DFT results

[HSE06 ΔSCF on r²SCAN+rVV10 geometries] hydroxyl-covered monoclinic HfO2(-111) with OH densities of 2.3 nm⁻² (terminal) and 2.3 nm⁻² (bridging), surface Hf atom (bonded to 7 O; 1.8 Å below the adsorbate-free surface's top heavy atom) beside reacted BuPO3H2 (split into C4H10O3P (on Hf) and H (on O)), surface coverage 0.76 nm⁻² (remark: its lab check passed, but had no case like this; other products may be lower; less sure for a transition metal in a compound): ΔE_B(Hf 4f7/2) relative to the substrate line = 0.16 eV